Calculated properties

1. monoclinic thallium bismuth indium sulfide TlBi2In3S9 (space group P21/m): DFT (r2SCAN) magnetization M 0.00 Bohr magnetons per atom